Within r²SCAN, Y2IrNi (P4/mmm) is found to have a density of states within about 0.4 eV of the Fermi level of 0.527 states/eV per atom.
orthorhombic Ga₅PAs₄(100) surface (Imm2) (t_film = 4.0 Å) was studied in PBEsol, where its electron affinity equals 3.7 eV.
orthorhombic AuHf (Pmma) was studied in HISS (remark: doubtful: it relaxed to a cell whose proportions differ from the given one's by over 8%), where its density of states within about 0.4 eV of the Fermi level equals 0.728 states/eV per atom.
orthorhombic Pt₂KRbO₄(010) surface (Amm2) (t_film = 7.1 Å) was studied in r²SCAN, where its surface energy equals 0.2 J/m2.
Within PET-OMat-S (machine-learned potential), rhombohedral InCdSbSe(11-20) surface (R3m) (t_film = 6.7 Å) is found to have a surface energy of 0.3 J/m2.
Within SG4, a neutral C vacancy (next to 3 Ti and 3 W) in Ti4WC4N (R-3m) (40-atom cell) is found to have a density of states within about 0.4 eV of the Fermi level of 0.309 states/eV per atom.
orthorhombic NiRuSi(100) surface (Pnma) (t_film = 8.2 Å) was studied in r²SCAN, where its density of states within about 0.2 eV of the Fermi level equals 0.994 states/eV per atom.
Within PBEsol, orthorhombic CoTiSr₂Ba₂O₈ (Amm2) is found to have a mean distance from Ba to its 9 nearest neighbours of 2.706 Å.
tetragonal Bi₂GaBa₇O₂(100) surface (I4/mmm) (t_film = 7.9 Å) was studied in r²SCAN, where its surface energy equals 0.5 J/m2.
HfZrTaWSi2 (Pmn21) was studied in TM (remark: doubtful: it includes the strain energy of another functional's geometry), where its energy of mixing from Hf2TaWSi2 and Zr2TaWSi2 in the Pmn21 structure equals 0.362 meV/atom.
monoclinic FeMn₂(001) surface (C2/c) (t_film = 5.9 Å) was studied in vdW-DF-cx (remark: doubtful), where its work function equals 4.9 eV.
Within vdW-DF3-opt1, Zr_Hf in tetragonal Pt₉TaHf₂ (P4/mmm) (1-in-4 replacement) (remark: doubtful: it includes the strain energy of another functional's geometry) is found to have a substitution energy of 0.2 eV.
Within PBEsol, orthorhombic bismuth oxysulphide(001) surface (Pnnm) (t_film = 7.6 Å) is found to have a calculated band gap of 1.6 eV.
Within PBEsol, orthorhombic yttrium monoaluminate (Imma) is found to have a mean electron effective mass of 0.78 m_e.
Within LDA, tetragonal AuZr₈(100) surface (I4/mmm) (t_film = 4.8 Å) (remark: doubtful: it includes the strain energy of another functional's geometry) is found to have a surface energy of 2.2 J/m2.
Within r²SCAN, V_P⁰ (next to 2 Os and 2 P) in alpha-osmium tetraphosphide (cell size N_atoms = 30) is found to have a net spin moment of the cell of 0.979 μB and a largest spin moment on one atom of 0.189 μB.
Within TASK, rhombohedral VTe₂H (R3m) is found to have a calculated smallest direct gap of 1.432 eV.
monoclinic ZrTl₄Te₄(110) surface (C2/m) (t_film = 16.2 Å) was studied in HISS+SOC, where its calculated band gap equals 1.3 eV.
monoclinic ZrHfN₂ (C2/m) was studied in r²SCAN, where its density of states within about 0.2 eV of the Fermi level equals 0.242 states/eV per atom.
Al_Zn in tetragonal ZnAu₂Pt (P4mm) (1-in-8 replacement) was studied in PET-OMat-S (machine-learned potential), where its substitution energy equals -0.9 eV.
The (110) surface of TaRu3Si2 (P4/mmm) (8.2 Å film) was studied in r²SCAN, where its surface energy equals 2.2 J/m2.
Within r²SCAN, tetragonal CdMgS₂(100) surface (P-4m2) (t_film = 10.2 Å) is found to have a surface energy of 0.6 J/m2.
Within PBEsol, cubic dimanganese arsenide(110) surface (F-43m) (t_film = 3.9 Å) (remark: doubtful) is found to have a net magnetic moment of 0.3 μB/atom.
Within PET-OMat-S (machine-learned potential), tetragonal Pt₃LaSb (I4mm) is found to have a lowest optical phonon at the zone centre (negative if imaginary) of 64.11 cm⁻¹.